Calculated properties

Calculations on α-germanium(II) telluride with a fit to the RPA's screening (on r²SCAN's bands) yield an inverse range of the dielectric screening of 1.22 Å⁻¹.
Calculations on caesium calcium chloride (CsCaCl$_3$) [P6$_3$/mmc] with a fit to the RPA's screening (on r²SCAN's bands) yield an inverse range of the dielectric screening of 1.26 Å⁻¹.
Calculations on tetragonal lithium metaborate with a fit to the RPA's screening (on r²SCAN's bands) yield an inverse range of the dielectric screening of 1.54 Å⁻¹.
With a fit to the RPA's screening (on r²SCAN's bands), we obtain for PbB2O3F2 [P31m] an inverse range of the dielectric screening of 1.45 Å⁻¹.
Calculations on CdZnS$_2$ [Pmc2$_1$] with a fit to the RPA's screening (on r²SCAN's bands) yield an inverse range of the dielectric screening of 1.25 Å⁻¹.
With a fit to the RPA's screening (on r²SCAN's bands), we obtain for GeSeS [Pm] an inverse range of the dielectric screening of 1.22 Å⁻¹.
With a fit to the RPA's screening (on r²SCAN's bands), we obtain for BiCdS$_2$Cl [Pnma] an inverse range of the dielectric screening of 1.26 Å⁻¹.
With a fit to the RPA's screening (on r²SCAN's bands), we obtain for chalcopyrite CaGeN$_2$ an inverse range of the dielectric screening of 1.40 Å⁻¹.
Calculations on chalcopyrite lithium gallium diselenide with a fit to the RPA's screening (on r²SCAN's bands) yield an inverse range of the dielectric screening of 1.17 Å⁻¹.
With a fit to the RPA's screening (on r²SCAN's bands), we obtain for Ba$_2$LuNbO$_6$ [I4/m] an inverse range of the dielectric screening of 1.43 Å⁻¹.
With a fit to the RPA's screening (on r²SCAN's bands), we obtain for orthorhombic CsPbBr3 [Pnma] an inverse range of the dielectric screening of 1.10 Å⁻¹.
With a fit to the RPA's screening (on r²SCAN's bands), we obtain for Ag$_2$MgGeS$_4$ [I$\bar{4}$2m] an inverse range of the dielectric screening of 1.24 Å⁻¹.
With a fit to the RPA's screening (on r²SCAN's bands), we obtain for lithium zinc phosphide (LiZnP) [F$\bar{4}$3m] an inverse range of the dielectric screening of 1.25 Å⁻¹.
With a fit to the RPA's screening (on r²SCAN's bands), we obtain for indium monobromide (InBr) [Pm$\bar{3}$m] an inverse range of the dielectric screening of 1.16 Å⁻¹.
With a fit to the RPA's screening (on r²SCAN's bands), we obtain for Ca$_3$AsCl$_3$ [Pm$\bar{3}$m] an inverse range of the dielectric screening of 1.21 Å⁻¹.
Calculations on HfS2 [P63mc] with a fit to the RPA's screening (on r²SCAN's bands) yield an inverse range of the dielectric screening of 1.29 Å⁻¹.